| formula | system | functional | remark | core-level F 1s binding energy (from the vacuum level of the adsorbate-free surface, calibrated to one measured line) [eV] |
|---|---|---|---|---|
| bare, unpassivated (-111) surface of the monoclinic polymorph of ZrO2 | F atom (in F4W; bonded to W, and to Zr of the surface; F-W 2.18 Å, F-surface Zr 2.10 Å) of the adsorbed product of the step WF5* → WF4* + F* (earlier: WF6 dissociates at its bond to F), areal coverage of 0.75 per square nanometer | r²SCAN ΔSCF on r²SCAN+rVV10 geometries | its lab check passed, but had no case like this; the product may have lower forms | 689.78 |